First-principles data

* TcP3 (Pnma): HSE06 calculated band gap 0.94 eV